First-principles data

scheelite-type barium tungstate / r²SCAN0 / calculated lowest direct bandgap 7.63 eV / density 6.40 g/cm^3 / decomposition energy ΔEd (compound minus competing phases) -92 meV per atom [observed: density = 6.35 g/cm³ (tetragonal)]
tetragonal Zn₅TeSe₄ in I-4m2 / r²SCAN+rVV10 / largest eigenvalue of κ_lat (r2SCAN, phonon BTE, T = 300 K) 12.95 W/m·K
ilmenite NaBiO3 in R-3 / DD-r²SCANH with spin-orbit coupling / lowest direct band-to-band transition energy minus band gap in DD-r2SCANH 0.07 eV
tetragonal AgCuZnSiTe₄ in I-4, temperature: 300 / Boltzmann equation in r²SCAN / average lattice thermal conductivity at room temperature from the Boltzmann transport equation with r2SCAN 3.18 W/m·K / lattice contribution to the thermal conductivity along the least conducting axis at room temperature, calculated by solving the BTE with the r²SCAN functional 2.98 W/m·K / κph anisotropy ratio (max/min, 300 K, r2SCAN-BTE) 1.10 / mean fractional phonon linewidth ⟨Γ/ω⟩ at room temperature from r²SCAN 2.0 % / relative coherence contribution to the lattice thermal conductivity at room temperature (BTE, r2SCAN) 2.84 %
orthorhombic Sc₂GaTe in Cmcm / r2SCAN meta-GGA / enthalpy of formation -1.02 eV per atom
monoclinic Cr₃Te₂S₂(001) surface in C2/m / r2SCAN meta-GGA / electron work function 4.66 eV
Ba4TiSn3O12 in P4/mmm / G₀W₀@r²SCAN / hole complexity factor (G0W0) 1.4 / assured hole complexity factor (G0W0) 1.4 / assured hole density-of-states effective mass (G0W0) 1.68 m₀
hexagonal Sr₆GaN₅ in P6₃/mcm / r²SCAN+rVV10 / magnetic moment 0.00 μ_B/atom